Computed values

At the r²SCAN+rVV10 level, the cesium silver zirconium selenide CsAg<sub>3</sub>ZrSe<sub>4</sub> (space group P-43m) shows a mean atoms-in-molecules (AIM) basin volume for Cs of 40.5 Å^3, a mean atoms-in-molecules (AIM) basin volume for Ag of 27.5 Å^3, a mean atoms-in-molecules (AIM) basin volume for Zr of 14.9 Å^3 and a mean atoms-in-molecules (AIM) basin volume for Se of 36.8 Å^3.
At the r2SCAN level, the tungsten aluminum silicide W<sub>6</sub>AlSi (space group Pm-3) shows a mean atoms-in-molecules (AIM) basin volume for W of 16.8 Å^3, a mean atoms-in-molecules (AIM) basin volume for Al of 5.6 Å^3 and a mean atoms-in-molecules (AIM) basin volume for Si of 14.2 Å^3.